Formula  Case  Theory  Remark  Frequency of the highest harmonic H mode [cm^-1]  net Bader charge of H [e]
V_O–H complex with a single H in a-InGaZnO4 (quenched at 3 K/ps)  charge state -1, H bonded to Zn (1.82 Å) and In (1.93 Å), closest O 2.53 Å away from H  r2SCAN meta-GGA  a learned potential made the glass; this method's wavenumbers just missed their lab check  1211  -0.48